Computed values

We ran rMS-RPBEl on trigonal WHfTiO6 (P312) and found that its cell volume per atom is 11.4 Å³/atom. We ran AM05 on tetragonal SrAl2Se4 (P4/nbm) and found that its cell volume per atom is 26.5 Å³/atom.